{"formula": "F adsorbed on clean Ru(10-10), coverage 13.1 nm⁻²", "case": "reaction F(g) → F(surface), cell area 0.92 nm²", "xc": "r2SCAN+rVV10", "remark": "this method missed its lab check; r2SCAN+rVV10's magnetism here may be an artefact", "mean reaction energy (from zero up to this coverage) [eV]": -4.11}
{"formula": "tellurium-doped 2H-WSe2 (P63/mmc) at a doping level of 6.7×10²⁰ atoms/cm³ (2.08% Se-site substitution)", "case": "bulk layered phase, periodic dopants (q = 0), cell fixed to the undoped r2SCAN+rVV10 lattice", "xc": "r2SCAN+rVV10", "remark": "not checked against measurements", "mean linear lattice strain if the cell were freed [%]": 0.205, "lattice strain along c if the cell were freed [%]": 0.348, "lattice strain perpendicular to c if the cell were freed [%]": 0.133, "linear lattice strain per dopant density [Å³]": 3.04, "theoretical change in the band gap from the dopants' lattice strain alone [eV]": 0.015}
{"formula": "dimerized (100) surface of Si0.5Ge0.5 with (2×1) periodicity and one hydrogen atom adsorbed on each dimer atom", "case": "Cl atom (bonded to Ta; Cl-Ta 2.26 Å) of intact adsorbed TaCl5, adsorbate coverage of 0.82 per nm²", "xc": "PBEsol ΔSCF on r2SCAN+rVV10 geometries", "remark": "not checked against measurements; one random arrangement of the alloy", "core-level Cl 2p3/2 binding-energy shift (relative to Cl bonded to Ta in gaseous TaCl5, a mean over 5 such atoms) [eV]": -1.65}
{"formula": "bare Al(111) surface", "case": "ordered monolayer of the alcohol C8H18O (R-OH → RO* + ½ H2, R = octyl), coverage 4.15 molecules nm⁻², 2 per surface cell", "xc": "optB88-vdW on rev-vdW-DF2 geometries", "remark": "not checked against measurements; a thicker slab binds a little more weakly", "reaction energy per molecule (from the uncoated surface and the gas, negative if favourable) [eV]": -2.07}
{"formula": "TiAl3", "sg": "I4/mmm", "case": "Sb on Al's site, the lowest of the inequivalent sites", "xc": "PBEsol on r2SCAN geometries", "remark": "not checked against measurements", "solution energy (against bulk Sb and bulk Al) [eV]": 0.11}
{"formula": "bulk LaCl3", "sg": "P63/m", "case": "etch reaction LaCl3(s) + Hdmae(g) → LaCl2(dmae)(g) + HCl(g) (dmae = 2-dimethylaminoethoxide)", "xc": "RPBE//r2SCAN+rVV10", "remark": "only r2SCAN+rVV10 has a lab check's verdict", "overall reaction energy per atom removed [eV]": 1.50}
{"formula": "(101)-oriented alpha-cristobalite SiO2 with 4.9 Q3 Si-OH surface sites per nm²", "case": "band of the bend of OH bonded to B (mixed with the symmetric B-O stretch of OH bonded to B; the 3rd highest in wavenumber of 3 such; one mode per cell) at the reacting site before the step B-O-H* + Hf(NMe2)4 → B-O-Hf(NMe2)3* + HNMe2 (earlier: BCl3 binds at O-H and loses Cl as HCl, then H2O replaces the grafted group's Cl with OH, releasing HCl (twice)), simulation cell of 1.6 nm²", "xc": "r2SCAN+rVV10", "share of the named motion in the band [%]": 37}
{"formula": "amorphous 1:3:6 indium-gallium-zinc oxide", "case": "Zn atom (bonded to 3 O and 1 H; to 4 O without the defect; 1.72 Å from the defect) at an O vacancy holding one H (charge +1; as H on metal; the missing O was bonded to 1 Ga and 2 Zn; nearest metals Zn at 1.8 Å, Ga at 1.8 Å, Ga at 2.8 Å, Zn at 2.9 Å and Zn at 3.4 Å)", "xc": "LAK on r2SCAN geometries", "remark": "such values missed their lab check; a learned potential made the glass", "quadrupole coupling C_Q of ⁶⁷Zn [MHz]": -11.6}
{"formula": "otherwise clean Si0.75Ge0.25(001)-2×1", "case": "band of the Si-H stretch of SiH bonded to Ge and two Si (one mode per cell) at the reacting site before the step H* + H* → H2(g) (at the two atoms of one dimer (Si-H and Si-H)), 2.4 nm² cell", "xc": "r2SCAN+rVV10", "remark": "not checked against measurements", "infrared intensity (per cell, field normal to the surface) [km/mol]": 4.9}
{"formula": "the aqueous cleavage of the In-O bond of In(OH)2(H2O)-OGa(OH)2(H2O) (a cluster model of an oxide of In, Ga, Zn or Sn, such as IGZO or ITO) by HF with H3O⁺", "case": "3 further explicit waters, etchant at 1 mol/L, its parts already together, a path on which the metal first binds the new group", "xc": "r2SCAN-D4/SMD//B3LYP-D4", "remark": "this method missed its lab check; the change with temperature is unreliable; the metal has fewer neighbors than in many solids, so may react far more easily than its film; the metal may hold too few waters; ωB97M-V's barriers on metals are below measured ones; forms with a further bridge, which can be much lower, were left out", "log10 of the Eyring rate per bond in s⁻¹ (80 °C, 1 mol/L of preassociated etchant)": 6.3}
{"formula": "ferroelectric orthorhombic hafnium oxide", "case": "zirconium substituting for hafnium paired with silicon substituting for hafnium, charge +1, spin 1/2, about C1 symmetry, nucleus: Zr with 7 O at 2.00 to 2.71 Å, part of the defect, 2.71 Å from the atom with the most spin", "xc": "r2SCAN on HSE06 geometries", "remark": "the isotropic part is numerically unsure by about 3 MHz; the electron may be partly the host's own; the isotropic part lacks core polarization; in a test radical the isotropic part was over 25% off the all-electron value", "isotropic ⁹¹Zr hyperfine coupling a [MHz]": 2.56}
{"formula": "bare CoSi2(111), ending in a Si-Co-Si trilayer", "case": "ordered monolayer of the amine C10H6F17N (R-NH2 → RNH2*, R = 1H,1H,2H,2H-perfluorodecyl), coverage 2.73 molecules nm⁻², 1 per surface cell", "xc": "rev-vdW-DF2", "number of gauche bonds in the tails [per cell]": 0, "mean number of bonds to the surface [per molecule]": 1, "bond length from the molecule's N to the surface's Si [Å]": 2.00}